DFT results

At the ωB97M-V/SMD//B3LYP-D4 level, the aqueous cleavage of the Si-H bond of SiH-H on an edge of a ten-atom cage cut from silicon and capped with H, as on a (100) face (a cluster model of silicon) by F⁻ (3 extra explicit H2O, [etchant] = 1 M, associative pathway) (remark: this method missed its lab check) shows a gas-phase electronic contribution to the activation free energy at 25 °C of -19.0 kJ mol⁻¹, a continuum solvation term of the activation Gibbs energy ΔG‡ at 25 °C of 75.3 kJ mol⁻¹, a zero-point energy contribution to the Gibbs free energy of activation at 25 °C of 2.5 kJ mol⁻¹, a thermal enthalpy contribution to ΔG‡ at 25 °C of -1.9 kJ mol⁻¹ and a −TΔS contribution to ΔG‡ at 25 °C of 61.4 kJ mol⁻¹.
At the ωB97M-V/SMD//B3LYP-D4 level, the splitting of the Si–Si linkage of SiH3-SiH3 (a cluster representing silicon) by HCl dissolved in water (extra explicit H2O: 3, etchant: 1 mol/L, preassociated, pathway: direct, no adduct) (remark: this method missed its lab check) shows a gas-phase electronic contribution to the activation free energy at 25 °C of 98.1 kJ mol⁻¹, a continuum solvation term of the activation Gibbs energy ΔG‡ at 25 °C of 0.4 kJ mol⁻¹, a zero-point energy contribution to the Gibbs free energy of activation at 25 °C of -3.7 kJ mol⁻¹, a thermal enthalpy contribution to ΔG‡ at 25 °C of 6.7 kJ mol⁻¹ and a −TΔS contribution to ΔG‡ at 25 °C of 30.0 kJ mol⁻¹.
According to ωB97M-V/SMD//B3LYP-D4, H3O⁺-assisted hydrolysis of Sn(OH)3–OSn(OH)3 (a cluster mimicking SnO2) at the Sn–O bond in water (1 M etchant, +4 explicit H2O, hydrolytic cleavage) (remark: this method missed its lab check; the metal has fewer neighbors than in many solids, so may react far more easily than its film; the metal may hold too few waters; ωB97M-V's barriers on metals are below measured ones; forms with a further bridge, which can be much lower, were left out) has a gas-phase electronic contribution to the activation free energy at 25 °C of 30.9 kJ mol⁻¹, a continuum solvation term of the activation Gibbs energy ΔG‡ at 25 °C of 9.6 kJ mol⁻¹, a zero-point energy contribution to the Gibbs free energy of activation at 25 °C of 0.6 kJ mol⁻¹, a thermal enthalpy contribution to ΔG‡ at 25 °C of -1.0 kJ mol⁻¹ and a −TΔS contribution to ΔG‡ at 25 °C of 1.2 kJ mol⁻¹.
According to ωB97M-V/SMD//B3LYP-D4, the Si-Si cleavage reaction between F⁻(aq) and the Si(OH)3-SiH3 cluster model of silicon (2 extra explicit H2O, [etchant] = 1 M, associative pathway) (remark: this method missed its lab check; B3LYP-D4 and ωB97M-V disagree, so the saddle may be misplaced) has a gas-phase electronic contribution to the activation free energy at 25 °C of 31.0 kJ mol⁻¹, a continuum solvation term of the activation Gibbs energy ΔG‡ at 25 °C of 7.5 kJ mol⁻¹, a zero-point energy contribution to the Gibbs free energy of activation at 25 °C of -3.6 kJ mol⁻¹, a thermal enthalpy contribution to ΔG‡ at 25 °C of 0.6 kJ mol⁻¹ and a −TΔS contribution to ΔG‡ at 25 °C of -0.4 kJ mol⁻¹.
At the ωB97M-V/SMD//B3LYP-D4 level, the aqueous-phase breaking of the Si-H bond of Si(OH)2F-H by the F⁻ ion (3 extra explicit H2O, [etchant] = 1 M, associative pathway) (remark: this method missed its lab check) shows a gas-phase electronic contribution to the activation free energy at 25 °C of 97.1 kJ mol⁻¹, a continuum solvation term of the activation Gibbs energy ΔG‡ at 25 °C of 1.3 kJ mol⁻¹, a zero-point energy contribution to the Gibbs free energy of activation at 25 °C of -18.9 kJ mol⁻¹, a thermal enthalpy contribution to ΔG‡ at 25 °C of 0.5 kJ mol⁻¹ and a −TΔS contribution to ΔG‡ at 25 °C of -4.3 kJ mol⁻¹.
According to ωB97M-V/SMD//B3LYP-D4, the aqueous cleavage of the Sn-O bond of Sn(OH)3-OIn(OH)2(H2O) (a cluster model of an oxide of In, Ga, Zn or Sn, such as IGZO or ITO) by HF with H3O⁺ (3 additional explicit water molecules, 1 M preassociated etchant, incoming ligand binds to the metal first) (remark: this method missed its lab check; the metal has fewer neighbors than in many solids, so may react far more easily than its film; the metal may hold too few waters; ωB97M-V's barriers on metals are below measured ones; forms with a further bridge, which can be much lower, were left out) has a gas-phase electronic contribution to the activation free energy at 25 °C of 72.1 kJ mol⁻¹, a continuum solvation term of the activation Gibbs energy ΔG‡ at 25 °C of -15.4 kJ mol⁻¹, a zero-point energy contribution to the Gibbs free energy of activation at 25 °C of 0.5 kJ mol⁻¹, a thermal enthalpy contribution to ΔG‡ at 25 °C of 0.6 kJ mol⁻¹ and a −TΔS contribution to ΔG‡ at 25 °C of -3.6 kJ mol⁻¹.
At the ωB97M-V/SMD//B3LYP-D4 level, the aqueous cleavage of the Si-Cl bond of SiCl2(OH)-Cl by water (3 further explicit waters, in pure water, associative path) (remark: this method missed its lab check) shows a gas-phase electronic contribution to the activation free energy at 25 °C of 30.3 kJ mol⁻¹, a continuum solvation term of the activation Gibbs energy ΔG‡ at 25 °C of -47.0 kJ mol⁻¹, a zero-point energy contribution to the Gibbs free energy of activation at 25 °C of 7.4 kJ mol⁻¹, a thermal enthalpy contribution to ΔG‡ at 25 °C of 1.2 kJ mol⁻¹ and a −TΔS contribution to ΔG‡ at 25 °C of 41.9 kJ mol⁻¹.
At the ωB97M-V/SMD//B3LYP-D4 level, Si–Si backbond rupture by OH⁻ in an aqueous medium at a Si(100) site modeled as SiF2-Si on an edge of a Si10 cage with H termination (3 extra explicit H2O, [etchant] = 1 M, associative pathway) (remark: this method missed its lab check; rough, as its top isn't a saddle) shows a gas-phase electronic contribution to the activation free energy at 25 °C of -64.7 kJ mol⁻¹, a continuum solvation term of the activation Gibbs energy ΔG‡ at 25 °C of 38.4 kJ mol⁻¹, a zero-point energy contribution to the Gibbs free energy of activation at 25 °C of 7.5 kJ mol⁻¹, a thermal enthalpy contribution to ΔG‡ at 25 °C of -0.5 kJ mol⁻¹ and a −TΔS contribution to ΔG‡ at 25 °C of 57.9 kJ mol⁻¹.
According to ωB97M-V/SMD//B3LYP-D4, the aqueous-phase reaction of H2O with GeF3-GeH3 (Ge cluster model) that breaks the Ge-Ge bond (extra explicit H2O: 3, medium: pure water, mechanism: associative) (remark: this method missed its lab check; ωB97M-V's barriers for Ge and SiGe are far above those from measured etch rates) has a gas-phase electronic contribution to the activation free energy at 25 °C of 299.5 kJ mol⁻¹, a continuum solvation term of the activation Gibbs energy ΔG‡ at 25 °C of -159.1 kJ mol⁻¹, a zero-point energy contribution to the Gibbs free energy of activation at 25 °C of 0.4 kJ mol⁻¹, a thermal enthalpy contribution to ΔG‡ at 25 °C of -4.0 kJ mol⁻¹ and a −TΔS contribution to ΔG‡ at 25 °C of 53.0 kJ mol⁻¹.
According to ωB97M-V/SMD//B3LYP-D4, Ge-H oxidation of Ge(OH)3-H by HO2⁻(aq) (stepwise oxidative pathway, 1 M etchant, 3 added explicit waters) (remark: this method missed its lab check; probably too high, as this functional overestimates saddles with a long O-O bond; ωB97M-V's barriers for Ge and SiGe are far above those from measured etch rates) has a gas-phase electronic contribution to the activation free energy at 25 °C of 124.3 kJ mol⁻¹, a continuum solvation term of the activation Gibbs energy ΔG‡ at 25 °C of -20.1 kJ mol⁻¹, a zero-point energy contribution to the Gibbs free energy of activation at 25 °C of -10.1 kJ mol⁻¹, a thermal enthalpy contribution to ΔG‡ at 25 °C of -0.2 kJ mol⁻¹ and a −TΔS contribution to ΔG‡ at 25 °C of 0.7 kJ mol⁻¹.
According to ωB97M-V/SMD//B3LYP-D4, the aqueous cleavage of the Ga-O bond of Ga(OH)2(H2O)-OSn(OH)3 (a cluster model of an oxide of In, Ga, Zn or Sn, such as IGZO or ITO) by HF2⁻ (3 additional explicit waters, etchant concentration 1 mol/L, via initial coordination of the entering group to the metal) (remark: this method missed its lab check; the metal has fewer neighbors than in many solids, so may react far more easily than its film; the metal may hold too few waters; ωB97M-V's barriers on metals are below measured ones; forms with a further bridge, which can be much lower, were left out) has a gas-phase electronic contribution to the activation free energy at 25 °C of -17.5 kJ mol⁻¹, a continuum solvation term of the activation Gibbs energy ΔG‡ at 25 °C of 33.0 kJ mol⁻¹, a zero-point energy contribution to the Gibbs free energy of activation at 25 °C of 0.5 kJ mol⁻¹, a thermal enthalpy contribution to ΔG‡ at 25 °C of -3.6 kJ mol⁻¹ and a −TΔS contribution to ΔG‡ at 25 °C of 7.0 kJ mol⁻¹.
According to ωB97M-V/SMD//B3LYP-D4, the aqueous cleavage of the Sn-O bond of Sn(OH)3-OGa(OH)2(H2O) (a cluster model of an oxide of In, Ga, Zn or Sn, such as IGZO or ITO) by water (3 further explicit waters, in pure water, hydrolysis) (remark: this method missed its lab check; the metal has fewer neighbors than in many solids, so may react far more easily than its film; the metal may hold too few waters; ωB97M-V's barriers on metals are below measured ones; forms with a further bridge, which can be much lower, were left out) has a gas-phase electronic contribution to the activation free energy at 25 °C of 50.0 kJ mol⁻¹, a continuum solvation term of the activation Gibbs energy ΔG‡ at 25 °C of -2.5 kJ mol⁻¹, a zero-point energy contribution to the Gibbs free energy of activation at 25 °C of -3.1 kJ mol⁻¹, a thermal enthalpy contribution to ΔG‡ at 25 °C of -1.9 kJ mol⁻¹ and a −TΔS contribution to ΔG‡ at 25 °C of 3.2 kJ mol⁻¹.
At the ωB97M-V/SMD//B3LYP-D4 level, the cleavage of the Si-N bond in Si(NH2)2F-NHSiH3 (a Si3N4 model cluster) by aqueous F⁻ (6 extra explicit H2O, [etchant] = 1 M, associative pathway) (remark: this method missed its lab check; probably overstates the barrier, as another protonated group would leave first; ωB97M-V's Si-N barriers are far below those from measured etch rates) shows a gas-phase electronic contribution to the activation free energy at 25 °C of 53.4 kJ mol⁻¹, a continuum solvation term of the activation Gibbs energy ΔG‡ at 25 °C of 14.4 kJ mol⁻¹, a zero-point energy contribution to the Gibbs free energy of activation at 25 °C of -4.5 kJ mol⁻¹, a thermal enthalpy contribution to ΔG‡ at 25 °C of -0.7 kJ mol⁻¹ and a −TΔS contribution to ΔG‡ at 25 °C of 0.3 kJ mol⁻¹.
At the ωB97M-V/SMD//B3LYP-D4 level, Si-F bond cleavage in SiH2(SiH3)-F (cluster model of halogen-etched Si) by aqueous OH⁻ (3 extra explicit H2O, [etchant] = 1 M, associative pathway) (remark: this method missed its lab check; rough, as its top isn't a saddle) shows a gas-phase electronic contribution to the activation free energy at 25 °C of -27.0 kJ mol⁻¹, a continuum solvation term of the activation Gibbs energy ΔG‡ at 25 °C of 8.3 kJ mol⁻¹, a zero-point energy contribution to the Gibbs free energy of activation at 25 °C of 6.6 kJ mol⁻¹, a thermal enthalpy contribution to ΔG‡ at 25 °C of 2.6 kJ mol⁻¹ and a −TΔS contribution to ΔG‡ at 25 °C of 44.0 kJ mol⁻¹.
According to ωB97M-V/SMD//B3LYP-D4, the Si-Si dimer bond cleavage step of silicon etching by aqueous OH⁻ (modeled at SiF-Si in a cage of nine Si atoms cut from Si(100) and capped with H) (3 extra explicit H2O, [etchant] = 1 M, associative pathway) (remark: this method missed its lab check) has a gas-phase electronic contribution to the activation free energy at 25 °C of -77.4 kJ mol⁻¹, a continuum solvation term of the activation Gibbs energy ΔG‡ at 25 °C of 57.5 kJ mol⁻¹, a zero-point energy contribution to the Gibbs free energy of activation at 25 °C of 0.6 kJ mol⁻¹, a thermal enthalpy contribution to ΔG‡ at 25 °C of -1.0 kJ mol⁻¹ and a −TΔS contribution to ΔG‡ at 25 °C of 57.7 kJ mol⁻¹.
According to ωB97M-V/SMD//B3LYP-D4, HF2⁻ attack on SiH3-H in water leading to Si–H cleavage (3 extra explicit H2O, [etchant] = 1 M, associative pathway) (remark: this method missed its lab check) has a gas-phase electronic contribution to the activation free energy at 25 °C of 29.9 kJ mol⁻¹, a continuum solvation term of the activation Gibbs energy ΔG‡ at 25 °C of -2.6 kJ mol⁻¹, a zero-point energy contribution to the Gibbs free energy of activation at 25 °C of 5.9 kJ mol⁻¹, a thermal enthalpy contribution to ΔG‡ at 25 °C of 1.2 kJ mol⁻¹ and a −TΔS contribution to ΔG‡ at 25 °C of 35.1 kJ mol⁻¹.
According to ωB97M-V/SMD//B3LYP-D4, the aqueous cleavage of the Si-F bond of Si(OSiH3)2(OH)-F (a cluster model of fluorinated SiO2) by water (3 further explicit waters, in pure water, associative path) (remark: this method missed its lab check) has a gas-phase electronic contribution to the activation free energy at 25 °C of 36.0 kJ mol⁻¹, a continuum solvation term of the activation Gibbs energy ΔG‡ at 25 °C of -28.9 kJ mol⁻¹, a zero-point energy contribution to the Gibbs free energy of activation at 25 °C of 5.8 kJ mol⁻¹, a thermal enthalpy contribution to ΔG‡ at 25 °C of -4.9 kJ mol⁻¹ and a −TΔS contribution to ΔG‡ at 25 °C of 56.5 kJ mol⁻¹.
According to ωB97M-V/SMD//B3LYP-D4, the aqueous reaction Si(CH3)2(OH)-OSiH3 + H2O (Si–O cleavage, low-k organosilicate cluster model) (extra explicit H2O: 3, medium: pure water, mechanism: associative) (remark: this method missed its lab check) has a gas-phase electronic contribution to the activation free energy at 25 °C of 59.4 kJ mol⁻¹, a continuum solvation term of the activation Gibbs energy ΔG‡ at 25 °C of 10.1 kJ mol⁻¹, a zero-point energy contribution to the Gibbs free energy of activation at 25 °C of 10.6 kJ mol⁻¹, a thermal enthalpy contribution to ΔG‡ at 25 °C of -4.2 kJ mol⁻¹ and a −TΔS contribution to ΔG‡ at 25 °C of 53.4 kJ mol⁻¹.
At the ωB97M-V/SMD//B3LYP-D4 level, the aqueous oxidation of the Ge-Ge bond of GeH2(GeH3)-GeH3 (a cluster model of germanium) by peracetic acid with HF (3 further explicit waters, etchant at 1 mol/L, its parts already together, one-step oxidation) (remark: this method missed its lab check; B3LYP-D4 and ωB97M-V disagree, so the saddle may be misplaced; probably too high, as this functional overestimates saddles with a long O-O bond; ωB97M-V's barriers for Ge and SiGe are far above those from measured etch rates) shows a gas-phase electronic contribution to the activation free energy at 25 °C of 125.4 kJ mol⁻¹, a continuum solvation term of the activation Gibbs energy ΔG‡ at 25 °C of -16.4 kJ mol⁻¹, a zero-point energy contribution to the Gibbs free energy of activation at 25 °C of -4.0 kJ mol⁻¹, a thermal enthalpy contribution to ΔG‡ at 25 °C of 3.6 kJ mol⁻¹ and a −TΔS contribution to ΔG‡ at 25 °C of 46.2 kJ mol⁻¹.
According to ωB97M-V/SMD//B3LYP-D4, the cleavage of the Ge–O bond by aqueous HF2⁻ in the GeCl3-OGeH3 cluster model of GeO2 (3 extra explicit H2O, [etchant] = 1 M, associative pathway) (remark: this method missed its lab check; rough, as its top isn't a saddle) has a gas-phase electronic contribution to the activation free energy at 25 °C of -17.2 kJ mol⁻¹, a continuum solvation term of the activation Gibbs energy ΔG‡ at 25 °C of 0.2 kJ mol⁻¹, a zero-point energy contribution to the Gibbs free energy of activation at 25 °C of 2.7 kJ mol⁻¹, a thermal enthalpy contribution to ΔG‡ at 25 °C of 3.2 kJ mol⁻¹ and a −TΔS contribution to ΔG‡ at 25 °C of 50.2 kJ mol⁻¹.
At the ωB97M-V/SMD//B3LYP-D4 level, the aqueous cleavage of the Si-N bond of Si(OH)3-NH2 (a cluster model of silicon nitride) by OH⁻ with N(CH3)4⁺ (3 further explicit waters, etchant at 1 mol/L, its parts already together, associative path) (remark: this method missed its lab check; ωB97M-V's Si-N barriers are far below those from measured etch rates) shows a gas-phase electronic contribution to the activation free energy at 25 °C of 146.5 kJ mol⁻¹, a continuum solvation term of the activation Gibbs energy ΔG‡ at 25 °C of -100.9 kJ mol⁻¹, a zero-point energy contribution to the Gibbs free energy of activation at 25 °C of -0.2 kJ mol⁻¹, a thermal enthalpy contribution to ΔG‡ at 25 °C of -3.2 kJ mol⁻¹ and a −TΔS contribution to ΔG‡ at 25 °C of 7.0 kJ mol⁻¹.
At the ωB97M-V/SMD//B3LYP-D4 level, the aqueous cleavage of the Sn-N bond of Sn(OH)3-NHSn(OH)3 (a cluster model of the oxidised surface of a nitride of Sn) by OH⁻ (3 further explicit waters, etchant at 1 mol/L, hydrolysis) (remark: this method missed its lab check; the metal has fewer neighbors than in many solids, so may react far more easily than its film; the metal may hold too few waters; ωB97M-V's barriers on metals are below measured ones; forms with a further bridge, which can be much lower, were left out) shows a gas-phase electronic contribution to the activation free energy at 25 °C of 79.6 kJ mol⁻¹, a continuum solvation term of the activation Gibbs energy ΔG‡ at 25 °C of -17.7 kJ mol⁻¹, a zero-point energy contribution to the Gibbs free energy of activation at 25 °C of -6.9 kJ mol⁻¹, a thermal enthalpy contribution to ΔG‡ at 25 °C of 0.2 kJ mol⁻¹ and a −TΔS contribution to ΔG‡ at 25 °C of -1.3 kJ mol⁻¹.
According to ωB97M-V/SMD//B3LYP-D4, the aqueous cleavage of the Sn-O bond of Sn(OH)3-OSn(OH)2CH3 (a cluster model of a tin-oxo resist) by HF2⁻ (3 additional explicit waters, etchant concentration 1 mol/L, via initial coordination of the entering group to the metal) (remark: this method missed its lab check; another path, with a much lower barrier, may be taken instead; the metal has fewer neighbors than in many solids, so may react far more easily than its film; the metal may hold too few waters; ωB97M-V's barriers on metals are below measured ones; forms with a further bridge, which can be much lower, were left out) has a gas-phase electronic contribution to the activation free energy at 25 °C of 61.9 kJ mol⁻¹, a continuum solvation term of the activation Gibbs energy ΔG‡ at 25 °C of -16.2 kJ mol⁻¹, a zero-point energy contribution to the Gibbs free energy of activation at 25 °C of -8.1 kJ mol⁻¹, a thermal enthalpy contribution to ΔG‡ at 25 °C of 0.3 kJ mol⁻¹ and a −TΔS contribution to ΔG‡ at 25 °C of -1.6 kJ mol⁻¹.
At the ωB97M-V/SMD//B3LYP-D4 level, the cleavage of the Si–N bond by aqueous HF2⁻ in the Si(CH2SiH3)(OH)2-NHSiH3 cluster model of SiCN (3 extra explicit H2O, [etchant] = 1 M, associative pathway) (remark: this method missed its lab check; ωB97M-V's Si-N barriers are far below those from measured etch rates) shows a gas-phase electronic contribution to the activation free energy at 25 °C of 21.7 kJ mol⁻¹, a continuum solvation term of the activation Gibbs energy ΔG‡ at 25 °C of -31.7 kJ mol⁻¹, a zero-point energy contribution to the Gibbs free energy of activation at 25 °C of 18.5 kJ mol⁻¹, a thermal enthalpy contribution to ΔG‡ at 25 °C of -1.4 kJ mol⁻¹ and a −TΔS contribution to ΔG‡ at 25 °C of 57.1 kJ mol⁻¹.